According to r2SCAN+rVV10, an unsupported w-GaN(0001) film (P6_3mc, 10 cation layers) (2×2 supercell, 3 OH⁻ adsorbed on the positive surface and as many H⁺ on the negative surface per 35 Å² cell) (remark: not checked against measurements) has a surface stress component parallel to the 6.37 Å lattice vector (positive = tensile) of 1.54 N/m, a surface stress in the in-plane direction orthogonal to the 6.37 Å edge of the surface cell (positive values tensile) of 1.83 N/m and an absolute shear surface stress along the 6.37 Å lattice vector of 0.24 N/m.